DFT results

HSE06 gives phosphorus-site germanium (site 2 of 2) in ordered InP0.6As0.4 [C2/m] (1 out of 9) an electronic density of states near the Fermi level (within about 0.4 eV) of 0.408 states/eV per atom. r²SCAN predicts that Yb2MnSe4 [Fd-3m] (remark: 4f moments left out) has an electronic density of states near the Fermi level (within about 0.4 eV) of 0.004 states/eV per atom and a maximum local spin moment of 4.315 Bohr magnetons.